1. single Mo adatom on Al(111) with Ti in a quarter of its top layer: r²SCAN+rVV10 (remark: the added element's arrangement is assumed) nearest Al neighbor distance in the transition-state geometry of the most favorable hop 2.59 Å, adatom height at the transition state of the easiest hop, relative to the clean surface's outermost atom 1.92 Å, abs(μ_spin) on the adatom (Hirshfeld, easiest-hop saddle) 3.88 μB